DFT results

NaLaZr2O6 (space group Imm2) by r²SCAN shifted to the HSE06 gap → photon energy at which the direct absorption coefficient reaches 1 μm⁻¹ 5.55 eV, calculated absorption threshold measured from the band-gap energy 0.28 eV, photon energy at which the direct absorption coefficient reaches 10 μm⁻¹ 5.73 eV, α_direct at λ = 589 nm 0.00 per μm, theoretical maximum power conversion efficiency of a 0.5 μm thick solar cell from direct absorption 0.0 %
FrTlS2O8 (space group R-3) by r²SCAN shifted to the HSE06 gap → photon energy at which the direct absorption coefficient reaches 1 μm⁻¹ 4.48 eV, calculated absorption threshold measured from the band-gap energy 0.19 eV, photon energy at which the direct absorption coefficient reaches 10 μm⁻¹ 4.65 eV, α_direct at λ = 589 nm 0.00 per μm, theoretical maximum power conversion efficiency of a 0.5 μm thick solar cell from direct absorption 0.0 %
C5H9DyN2O8 (space group C2221) by r²SCAN+rVV10 shifted to the HSE06 gap (remark: 4f levels left out) → photon energy at which the direct absorption coefficient reaches 1 μm⁻¹ 6.44 eV, calculated absorption threshold measured from the band-gap energy 0.08 eV, photon energy at which the direct absorption coefficient reaches 10 μm⁻¹ 6.78 eV, α_direct at λ = 589 nm 0.00 per μm, theoretical maximum power conversion efficiency of a 0.5 μm thick solar cell from direct absorption 0.0 %
Rb3Be2PaO6 (space group P-3m1) by r²SCAN shifted to the HSE06 gap → photon energy at which the direct absorption coefficient reaches 1 μm⁻¹ 5.06 eV, calculated absorption threshold measured from the band-gap energy 0.81 eV, photon energy at which the direct absorption coefficient reaches 10 μm⁻¹ 5.29 eV, α_direct at λ = 589 nm 0.00 per μm, theoretical maximum power conversion efficiency of a 0.5 μm thick solar cell from direct absorption 0.0 %
Zn3K2O4 (space group C2/c) by r²SCAN shifted to the HSE06 gap → photon energy at which the direct absorption coefficient reaches 1 μm⁻¹ 3.14 eV, calculated absorption threshold measured from the band-gap energy 0.02 eV, photon energy at which the direct absorption coefficient reaches 10 μm⁻¹ 4.22 eV, α_direct at λ = 589 nm 0.00 per μm, theoretical maximum power conversion efficiency of a 0.5 μm thick solar cell from direct absorption 3.1 %
TlPb2BrCl4 (space group C2/m) by r²SCAN shifted to the HSE06 gap with spin–orbit coupling → photon energy at which the direct absorption coefficient reaches 1 μm⁻¹ 3.31 eV, calculated absorption threshold measured from the band-gap energy 0.20 eV, photon energy at which the direct absorption coefficient reaches 10 μm⁻¹ 3.70 eV, α_direct at λ = 589 nm 0.00 per μm, theoretical maximum power conversion efficiency of a 0.5 μm thick solar cell from direct absorption 2.3 %
KHICl (space group Pm) by r²SCAN+rVV10 shifted to the HSE06 gap → photon energy at which the direct absorption coefficient reaches 1 μm⁻¹ 5.15 eV, calculated absorption threshold measured from the band-gap energy 0.16 eV, photon energy at which the direct absorption coefficient reaches 10 μm⁻¹ 5.84 eV, α_direct at λ = 589 nm 0.00 per μm, theoretical maximum power conversion efficiency of a 0.5 μm thick solar cell from direct absorption 0.0 %
MoTiF6 (space group C2/m) by r²SCAN+U shifted to the HSE06 gap → photon energy at which the direct absorption coefficient reaches 1 μm⁻¹ 4.78 eV, calculated absorption threshold measured from the band-gap energy 1.71 eV, photon energy at which the direct absorption coefficient reaches 10 μm⁻¹ 4.82 eV, α_direct at λ = 589 nm 0.00 per μm, theoretical maximum power conversion efficiency of a 0.5 μm thick solar cell from direct absorption 0.3 %
Co3Cr4P6O24 (space group P-1) by r²SCAN+U shifted to the HSE06 gap → photon energy at which the direct absorption coefficient reaches 1 μm⁻¹ 4.24 eV, calculated absorption threshold measured from the band-gap energy 0.26 eV, photon energy at which the direct absorption coefficient reaches 10 μm⁻¹ 5.22 eV, α_direct at λ = 589 nm 0.00 per μm, theoretical maximum power conversion efficiency of a 0.5 μm thick solar cell from direct absorption 0.0 %
Pu2CaB10O19 (space group C2) by r²SCAN shifted to the HSE06 gap → photon energy at which the direct absorption coefficient reaches 1 μm⁻¹ 3.68 eV, calculated absorption threshold measured from the band-gap energy 0.04 eV, photon energy at which the direct absorption coefficient reaches 10 μm⁻¹ 7.06 eV, α_direct at λ = 589 nm 0.00 per μm, theoretical maximum power conversion efficiency of a 0.5 μm thick solar cell from direct absorption 0.4 %
Na2InVF6 (space group P1) by r²SCAN+U shifted to the HSE06 gap → photon energy at which the direct absorption coefficient reaches 1 μm⁻¹ 3.34 eV, calculated absorption threshold measured from the band-gap energy 0.06 eV, photon energy at which the direct absorption coefficient reaches 10 μm⁻¹ 5.49 eV, α_direct at λ = 589 nm 0.00 per μm, theoretical maximum power conversion efficiency of a 0.5 μm thick solar cell from direct absorption 1.0 %
humboldtine (FeC2O4·2H2O) by r²SCAN+U+rVV10 shifted to the HSE06 gap → photon energy at which the direct absorption coefficient reaches 1 μm⁻¹ 4.23 eV, calculated absorption threshold measured from the band-gap energy 1.41 eV, photon energy at which the direct absorption coefficient reaches 10 μm⁻¹ 5.66 eV, α_direct at λ = 589 nm 0.00 per μm, theoretical maximum power conversion efficiency of a 0.5 μm thick solar cell from direct absorption 0.7 %
CaHfAs2O8 (space group I-4m2) by r²SCAN shifted to the HSE06 gap → photon energy at which the direct absorption coefficient reaches 1 μm⁻¹ 6.08 eV, calculated absorption threshold measured from the band-gap energy 0.38 eV, photon energy at which the direct absorption coefficient reaches 10 μm⁻¹ 6.91 eV, α_direct at λ = 589 nm 0.00 per μm, theoretical maximum power conversion efficiency of a 0.5 μm thick solar cell from direct absorption 0.0 %
MnMoO3(SeO3)·H2O (space group P-1) by r²SCAN+U shifted to the HSE06 gap → photon energy at which the direct absorption coefficient reaches 1 μm⁻¹ 3.08 eV, calculated absorption threshold measured from the band-gap energy 0.42 eV, photon energy at which the direct absorption coefficient reaches 10 μm⁻¹ 3.81 eV, α_direct at λ = 589 nm 0.00 per μm, theoretical maximum power conversion efficiency of a 0.5 μm thick solar cell from direct absorption 4.0 %
C14H28CdN2O12S2 (space group P-1) by r²SCAN+rVV10 shifted to the HSE06 gap → photon energy at which the direct absorption coefficient reaches 1 μm⁻¹ 5.42 eV, calculated absorption threshold measured from the band-gap energy 0.23 eV, photon energy at which the direct absorption coefficient reaches 10 μm⁻¹ 5.49 eV, α_direct at λ = 589 nm 0.00 per μm, theoretical maximum power conversion efficiency of a 0.5 μm thick solar cell from direct absorption 0.0 %
ScVO4 (space group P2/c) by r²SCAN shifted to the HSE06 gap → photon energy at which the direct absorption coefficient reaches 1 μm⁻¹ 3.55 eV, calculated absorption threshold measured from the band-gap energy 0.17 eV, photon energy at which the direct absorption coefficient reaches 10 μm⁻¹ 4.01 eV, α_direct at λ = 589 nm 0.00 per μm, theoretical maximum power conversion efficiency of a 0.5 μm thick solar cell from direct absorption 1.0 %